{"formula": "InSn3", "sg": "Fm-3m", "case": "-0.8% uniaxial strain along [111]", "xc": "LDA", "remark": "doubtful", "mean Fermi velocity [10⁵ m/s]": 10.93}
{"formula": "Ga2 Ge2 S5", "case": "2D sheet, in the Sc2Ge2S5 lattice", "xc": "PBE", "mean distance to the nearest neighbour [Å]": 2.561, "height between the outermost atoms [Å]": 11.71, "mean distance from the Ga site to its 6 nearest neighbours [Å]": 2.600}
{"formula": "Ag5AsBr2", "sg": "R-3m", "xc": "PBE", "remark": "doubtful: it includes the strain energy of another functional's geometry", "energy of formation [eV per atom]": 0.0}
{"formula": "TaTi3Si4 (tantalum titanium silicide)", "sg": "#6", "xc": "LDA", "volume [Å³ per atom]": 14}
{"formula": "ordered ScIn0.5Ga0.5Se3", "sg": "#164", "xc": "SevenNet-l3i5 (machine-learned potential)", "elastic constant C11 [GPa]": 60.42, "elastic constant C12 [GPa]": 61.46, "elastic constant C13 [GPa]": 28.38, "elastic constant C33 [GPa]": 97.82, "elastic constant C44 [GPa]": 17.87}
{"formula": "delafossite ScCuO2", "sg": "#166", "case": "shear strain of +1.5% between the [11-20] and [1-100] directions", "xc": "PBEsol", "energy relative to the unstrained cell [meV/atom]": 0.635, "shear stress [GPa]": 1.081}
{"formula": "LuScO3 (lutetium scandium oxide)", "sg": "#156", "case": "in the LaScO3 lattice", "xc": "SCAN", "theoretical smallest direct gap [eV]": 3.858}
{"formula": "ordered Hf0.5Zr0.25Ti0.25N", "sg": "#10", "case": "under biaxial strain of -1% in the (001) plane", "xc": "PET-OMAD-S (machine-learned potential)", "energy relative to the unstrained cell [meV/atom]": 2.762, "mean in-plane stress, positive in tension [GPa]": -4.068}
{"formula": "FeNiF4", "sg": "Cmmm", "xc": "PBEsol", "net moment [μB per atom]": 1.0}
{"formula": "ordered Cd0.5Mg0.5S0.5Se0.5", "sg": "#156", "case": "under biaxial strain of +0.75% in the (0001) plane", "xc": "PBE", "lattice constant a [Å]": 4.259, "lattice constant c [Å]": 6.788, "density [g/cm³]": 3.859, "mean distance to the nearest neighbour [Å]": 2.528, "shortest distance from Mg to its first shell of neighbours [Å]": 2.465, "longest distance from Mg to its first shell of neighbours [Å]": 2.593}
{"formula": "S1 Se1 Zr1", "case": "2D sheet", "xc": "PBEsol", "remark": "doubtful", "electron affinity [eV]": 5.2}
{"formula": "Ta2O5 (tantalum oxide)", "sg": "#59", "case": "under biaxial strain of -1.5% in the (100) plane", "xc": "PBE", "longest distance from Ta to its first shell of neighbours [Å]": 2.192, "strain normal to the (100) plane [%]": 1.166}